Calculated properties

MVS predicts that a neutral V_O center (site 9 of 9) in O9 Y1 Zr4 in P1, No. 1 (28-atom cell) has a mean density of states in a window of roughly ±0.4 eV centred on E_F of 0.118 states/eV per atom.

r2SCAN+rVV10 gives a neutral Hᵢ center in Ag8 Ga1 in I4/mmm, No. 139 (27-atom cell, Ga-rich) a formation energy E_f of 0.7 eV.

PBEsol predicts that a Sn_Si center (site 1 of 2) in Al6 La2 Pt1 Si4 in R-3m, No. 166 (1 in 16) has a mean density of states in a window of roughly ±0.4 eV centred on E_F of 0.300 states/eV per atom.

PBE0 predicts that a neutral V_As center in As1 O2 Rb1 in Pbcm, No. 57 (32-atom cell) has a calculated widest gap in the density of states around E_F of 3.796 eV, a calculated HOMO-LUMO gap of 3.796 eV, a net spin magnetic moment per cell of 1 μB and a maximum local spin moment of 0.400 μB.

MACE-MPA-0 (machine-learned potential) gives Au3 Ba2 Pd1 Sr2 in Pmm2, No. 25 a mean atomic volume of 32 Å3/atom.

PBEsol gives a (110)-oriented surface of Ge1 Rh2 Zn1 in P4/mmm, No. 123 (8.5 Å film) a surface energy σ of 1.4 J/m2.

PBEsol gives a neutral Cuᵢ center in S8 Sn3 V1 in R-3m, No. 166 (24-atom cell) a mean density of states in a window of roughly ±0.4 eV centred on E_F of 0.348 states/eV per atom, a spin polarization near the Fermi level of 62.53 %, a net spin magnetic moment per cell of 2.998 μB and a maximum local spin moment of 1.189 μB.

PBEsol predicts that the (10-10) surface of Ta4Nb5 in P-3m1 (12.0 Å film) has a surface energy σ of 2.7 J/m2.

r2SCAN+SOC gives a neutral V_Zr center (13-fold site) in Nb1 Zr2 in P4/nmm, No. 129 (24-atom cell) a mean density of states in a window of roughly ±0.4 eV centred on E_F of 1.343 states/eV per atom.

SevenNet-l3i5 (machine-learned potential) gives Ag4 Cu4 Pt1 Ru5 in P-1, No. 2 a Hill-averaged shear modulus G_H of 38.64 GPa, a Young's modulus (Voigt–Reuss–Hill average) of 106.7 GPa, a maximum zone-centre phonon frequency ω_max of the modelled cell of 218.9 cm-1, an excess enthalpy over a mechanical mixture of C2/m Pt₃Ag₂Cu₂ and C2/m Ru₃Ag₂Cu₂ of 8.141 meV/atom, a Poisson's ratio (Voigt–Reuss–Hill average) of 0.381 and a longitudinal wave velocity of the polycrystalline aggregate of 4.266 km s⁻¹.

PBEsol predicts that a (001)-oriented surface of Co8 Ir1 in I4/mmm, No. 139 (5.3 Å film) has an average nearest-neighbor distance ⟨d_NN⟩ of 2.418 Å, a slab thickness between the outermost nuclei of 3.686 Å and a minimum interatomic distance of 2.403 Å.

M06-SX gives Hg3 Mg2 S1 Se4 in Cm, No. 8 an optical absorption threshold at 10 per micron of 2.344 eV, a reflectance (589 nm) of 22.73 %, a n at 589 nm of 2.748, an imaginary refractive index (589 nm) of 0.420, a n at 193 nm of 2.484 and an imaginary refractive index (193 nm) of 1.145.